First-principles data

Task: estimate the r2SCAN with semicore states result for an O atom (bonded to 2 In and 2 Zn at 1.94 to 2.14 Å) in amorphous indium gallium zinc oxide with an atomic ratio of In:Ga:Zn = 5:1:3 (quenched, defect-free, sample ID 3) (remark: such values missed their lab check; a learned potential made the glass).
Answer: ¹⁷O quadrupole coupling C_Q (eQV_zz/h) 2.15 MHz

Task: estimate the r2SCAN meta-GGA result for an O atom (bonded to 2 Ga and 2 Zn; 3.71 Å from the defect) at interstitial H (charge -1; as H on metal; nearest metals Zn at 1.7 Å, Zn at 1.8 Å, In at 2.1 Å, In at 3.1 Å and In at 3.3 Å) in amorphous In-Ga-Zn oxide (In:Ga:Zn = 2:1:1) (remark: such values missed their lab check; a learned potential made the glass; usually not the lowest form at this charge; the sign means little, as η is near 1).
Answer: ¹⁷O quadrupole coupling C_Q (eQV_zz/h) -2.73 MHz and η (EFG) 0.92

Q: What does HSE06 on r2SCAN geometries give for an O atom (bonded to 1 In, 1 Ga and 1 Zn; 2.75 Å from the defect) at interstitial H (charge -1; as H on metal; nearest metals Zn at 1.6 Å, Zn at 2.0 Å, Ga at 2.5 Å, In at 3.2 Å and In at 3.2 Å) in amorphous indium gallium zinc oxide with an atomic ratio of In:Ga:Zn = 4:2:3 (remark: such values missed their lab check; a learned potential made the glass; usually not the lowest form at this charge)?
A: The ¹⁷O quadrupole coupling C_Q (eQV_zz/h) is -2.93 MHz.

Q: What does r2SCAN meta-GGA give for an O atom (bonded to 1 In and 3 Zn; 3.07 Å from the defect) at an O vacancy (charge 0; the missing O was bonded to 1 Ga and 2 Zn; nearest metals Ga at 1.6 Å, Zn at 1.7 Å, Zn at 2.1 Å, Zn at 2.9 Å and Ga at 3.0 Å) in a-InGaZnO4 (low density, 5.24 g/cc) (remark: such values missed their lab check; a learned potential made the glass; includes a lasting rearrangement of the glass)?
A: The ¹⁷O quadrupole coupling C_Q (eQV_zz/h) is 1.92 MHz and the η (EFG) is 0.69.

Q: What does HSE06 on r2SCAN geometries give for an O atom (bonded to 3 In and 1 Zn; 3.92 Å from the defect) at interstitial H (charge -1; as H on metal; nearest metals In at 1.9 Å, In at 1.9 Å, Zn at 2.8 Å, Zn at 2.9 Å and In at 3.1 Å) in a-In-Zn-O (cation ratio In:Zn = 5:1) (remark: such values missed their lab check; a learned potential made the glass; usually not the lowest form at this charge; includes a lasting rearrangement of the glass; the sign means little, as η is near 1)?
A: The ¹⁷O quadrupole coupling C_Q (eQV_zz/h) is 1.52 MHz.

Q: What does LAK on r2SCAN geometries give for an O atom (bonded to 1 In and 2 Ga; 3.14 Å from the defect) at interstitial H (charge +1; as a hydroxyl; nearest metals Zn at 2.4 Å, In at 2.4 Å, Zn at 2.6 Å, Ga at 2.7 Å and Zn at 2.9 Å) in amorphous In-Ga-Zn oxide (In:Ga:Zn = 2:2:1) (remark: such values missed their lab check; a learned potential made the glass)?
A: The ¹⁷O quadrupole coupling C_Q (eQV_zz/h) is 5.67 MHz.

Task: estimate the HSE06 on r2SCAN geometries result for an O atom (bonded to 2 In and 2 Zn; to 2 In and 1 Zn without the defect; 3.93 Å from the defect) at interstitial H (charge +1; as a hydroxyl; nearest metals Zn at 2.3 Å, Zn at 2.3 Å, In at 2.6 Å, In at 2.9 Å and In at 3.0 Å) in amorphous indium gallium zinc oxide with an atomic ratio of In:Ga:Zn = 3:1:2 (remark: such values missed their lab check; a learned potential made the glass).
Answer: ¹⁷O quadrupole coupling C_Q (eQV_zz/h) -2.68 MHz

Q: What does HSE06 on r2SCAN geometries give for an O atom (bonded to 2 Ga and 1 Zn at 1.87 to 2.03 Å) in a-Ga-Zn-O (cation ratio Ga:Zn = 1:2) (quenched, defect-free, sample ID 1) (remark: such values missed their lab check; a learned potential made the glass)?
A: The ¹⁷O quadrupole coupling C_Q (eQV_zz/h) is -4.27 MHz.

Task: estimate the HSE06 on r2SCAN geometries result for an O atom (bonded to 2 In and 1 Ga; 3.44 Å from the defect) at interstitial H (charge -1; as H on metal; nearest metals In at 1.8 Å, In at 2.6 Å, In at 3.2 Å, In at 3.4 Å and Ga at 3.4 Å) in amorphous indium gallium zinc oxide with an atomic ratio of In:Ga:Zn = 1:2:1 (remark: such values missed their lab check; a learned potential made the glass; usually not the lowest form at this charge).
Answer: ¹⁷O quadrupole coupling C_Q (eQV_zz/h) 4.43 MHz

Task: estimate the HSE06 on r2SCAN geometries result for an O atom (bonded to 2 Ga and 1 Zn; 3.30 Å from the defect) at an O vacancy (charge +2; the missing O was bonded to 1 Ga and 3 Zn; nearest metals Zn at 2.1 Å, Ga at 2.3 Å, Zn at 2.5 Å, Zn at 2.6 Å and Zn at 3.1 Å) in amorphous indium gallium zinc oxide with an atomic ratio of In:Ga:Zn = 1:3:6 (remark: such values missed their lab check; a learned potential made the glass; includes a lasting rearrangement of the glass).
Answer: ¹⁷O quadrupole coupling C_Q (eQV_zz/h) 4.35 MHz

Task: estimate the r2SCAN meta-GGA result for an O atom (bonded to 4 In; 3.38 Å from the defect) at interstitial H (charge +1; as a hydroxyl; nearest metals In at 2.4 Å, In at 2.7 Å, In at 2.8 Å, In at 2.9 Å and In at 3.3 Å) in a-In-Zn-O (cation ratio In:Zn = 2:1) (remark: such values missed their lab check; a learned potential made the glass; the sign means little, as η is near 1).
Answer: ¹⁷O quadrupole coupling C_Q (eQV_zz/h) -2.94 MHz and η (EFG) 0.93

Task: estimate the HSE06 on r2SCAN geometries result for an O atom (bonded to 2 In and 1 Ga; 3.74 Å from the defect) at interstitial H (charge -1; as a hydroxyl; nearest metals Ga at 2.5 Å, In at 2.7 Å, Ga at 2.8 Å, In at 3.1 Å and Ga at 3.3 Å) in a-In-Ga-O (cation ratio In:Ga = 1:1) (remark: such values missed their lab check; a learned potential made the glass; it may ionize in a larger cell; metals trap two of the electrons, and in HSE06 such forms are almost never as stable as charge +1; includes a lasting rearrangement of the glass).
Answer: ¹⁷O quadrupole coupling C_Q (eQV_zz/h) 5.56 MHz

Q: What does HSE06 on r2SCAN geometries give for an O atom (bonded to 2 Ga and 1 Zn; 3.45 Å from the defect) at an O vacancy holding two H (charge 0; as two H on metals; the missing O was bonded to 2 Ga and 1 Zn; nearest metals Ga at 1.8 Å, Zn at 1.9 Å, Ga at 2.2 Å, Zn at 3.2 Å and Ga at 3.2 Å) in a-Ga-Zn-O (cation ratio Ga:Zn = 1:1) (remark: such values missed their lab check; a learned potential made the glass)?
A: The ¹⁷O quadrupole coupling C_Q (eQV_zz/h) is 6.19 MHz.

Task: estimate the r2SCAN meta-GGA result for an O atom (bonded to 1 In, 1 Ga and 1 Zn; 2.80 Å from the defect) at an O vacancy holding two H (charge +2; as one H on metal and a hydroxyl; the missing O was bonded to 2 In and 2 Zn; nearest metals Zn at 1.8 Å, In at 2.1 Å, In at 2.4 Å, Zn at 3.0 Å and Ga at 3.4 Å) in amorphous indium gallium zinc oxide with an atomic ratio of In:Ga:Zn = 1:1:2 (remark: such values missed their lab check; a learned potential made the glass).
Answer: ¹⁷O quadrupole coupling C_Q (eQV_zz/h) 4.35 MHz and η (EFG) 0.31

Q: What does r2SCAN meta-GGA give for an O atom (neighbours Ga at 1.90 Å (which has 4 O), Ga at 1.93 Å (5 O), Ga at 1.94 Å (5 O), Ga at 2.31 Å (4 O); 2.61 Å from the defect) at interstitial H (charge -1; as H on metal; nearest metals Ga at 1.6 Å, Zn at 1.7 Å, Ga at 2.5 Å, Ga at 3.0 Å and In at 3.0 Å) in amorphous indium gallium zinc oxide with an atomic ratio of In:Ga:Zn = 2:3:1 (remark: such values missed their lab check; a learned potential made the glass; usually not the lowest form at this charge; includes a lasting rearrangement of the glass)?
A: The ¹⁷O quadrupole coupling C_Q (eQV_zz/h) is 3.91 MHz and the η (EFG) is 0.52.

Q: What does r2SCAN meta-GGA give for an O atom (bonded to 2 Ga and 1 Zn; 2.73 Å from the defect) at an O vacancy holding one H (charge +1; as H on metal; the missing O was bonded to 3 Ga; nearest metals Ga at 1.9 Å, Ga at 2.4 Å, Ga at 2.6 Å, Ga at 3.0 Å and Zn at 3.3 Å) in a-Ga-Zn-O (cation ratio Ga:Zn = 2:1) (remark: such values missed their lab check; a learned potential made the glass; includes a lasting rearrangement of the glass)?
A: The ¹⁷O quadrupole coupling C_Q (eQV_zz/h) is 5.63 MHz and the η (EFG) is 0.88.